Computed values

monoclinic Mg2CdZn3O6 (C2) was studied in PBE+D4 (remark: doubtful: it includes the strain energy of another functional's geometry), where its mixing energy relative to MgZnO2 and CdZnO2 in the P-4m2 structure equals 3.312 meV atom⁻¹.